{"formula": "solid Os(C7H10)(C6H6) (C7H10 has SMILES CC1=CCCC=C1)", "case": "molecular crystal, space group P212121, Z = 4 per primitive cell, hypothetical packing taken from the Ru analogue", "xc": "rev-vdW-DF2", "remark": "this method missed its lab check on differences between like compounds", "change in zero-point energy on sublimation [kJ/mol]": -3.3}
{"formula": "CSi", "sg": "F-43m", "case": "B interstitial at the C-core 90° Shockley partial dislocation, Burgers vector 1/6⟨112⟩, line along ⟨110⟩, glide plane (111), core structure: glide set, with the double-period reconstruction, one defect per 12.3 Å of line", "xc": "HSE06 on r²SCAN geometries", "remark": "the same calculation in r2SCAN missed its lab check in Si", "binding energy to the dislocation (positive if they attract, Fermi level 0.55 eV above the valence band) [eV]": 3.08, "binding energy to the dislocation (positive if they attract, Fermi level 2.23 eV above the valence band) [eV]": 6.11}
{"formula": "reaction AlH2(dmap)* → AlH(dmap)* + H* on Ni(111)", "case": "dmap: 1-dimethylamino-2-propoxide", "xc": "rev-vdW-DF2", "remark": "this method missed its lab check; no saddle, as the path falls straight to the products; further bonds break past the saddle; the top lies below the separated reactants or products", "energy of the proposed path's top above the adsorbed reactant [eV]": -0.07, "energy of the proposed path's top relative to the gas-phase reactant [eV]": -2.46}
{"formula": "monoclinic HfO2", "case": "vacancy-strontium pair (V_O–Sr_Hf), lowest formation energy configuration for each q", "xc": "HSE06 hybrid DFT", "remark": "not checked against measurements", "change in formation energy at a hydrostatic volume change of -1.5% (charge 0) [meV]": 159, "change in formation energy at a hydrostatic volume change of +1.5% (charge 0) [meV]": -173, "change in formation energy at -2% biaxial strain in the (001) plane (charge 0) [meV]": 288, "change in formation energy at +2% biaxial strain in the (001) plane (charge 0) [meV]": -351, "change in formation energy at -1% strain under uniaxial stress along [100] (charge 0) [meV]": 35, "change in formation energy at +1% strain under uniaxial stress along [100] (charge 0) [meV]": -49}
{"formula": "gas-phase dissociative electron attachment e⁻ + SiF3(hmds) → SiF2(hmds)⁻ + F", "case": "hmds: bis(trimethylsilyl)amido", "xc": "ωB97M-V//ωB97X-D3(BJ)", "remark": "not checked against measurements", "thermochemical threshold energy at 0 K [eV]": 4.95}
{"formula": "Cu(111) with 9.1 nm⁻² of Cl added to the clean surface", "case": "one impact of a neutral 15 eV Ar atom, θ_i = 0°, aimed at a spot 0.1 Å from the highest-lying Cu atom, trajectory line 1.83 Å from Cl lying 1.6 Å above the top and 1.97 Å from Cl lying 1.6 Å above the top, T = 0 K, evaluated at the force maximum on the projectile", "xc": "PBEsol on r²SCAN geometries", "remark": "not checked against measurements; one trajectory, not a mean", "potential energy (relative to the slab at rest and the projectile far away) [eV]": 6.40}
{"formula": "amorphous In-Zn-O with In:Zn = 1:5", "case": "O vacancy holding one H (charge 0; as H on metal; the missing O was bonded to 1 In and 3 Zn; nearest metals Zn at 1.7 Å, Zn at 2.0 Å, Zn at 2.2 Å, In at 2.7 Å and Zn at 3.2 Å)", "xc": "HSE06 on r²SCAN geometries", "remark": "not checked against measurements; a learned potential made the glass", "standard deviation of the whole ESR pattern from In, Ga and H hyperfine splittings [mT]": 5.9, "standard deviation of the whole ESR pattern from In, Ga and H hyperfine splittings (without the nucleus that adds most) [mT]": 2.3, "participation ratio of the spin (as a share of a cell of about 150 atoms)": 0.057}
{"formula": "4-layer GaS with AbbA BccB CbbC BccB stacking", "case": "stacking order: bottom → top, anions: uppercase", "xc": "rev-vdW-DF2", "remark": "not checked against measurements", "lattice constant (fixed at the lone layer's) [Å]": 3.600, "electrostatic potential step (vacuum above minus below) [mV]": -18.4, "out-of-plane 2D polarization (positive upward) [pC/m]": -0.163}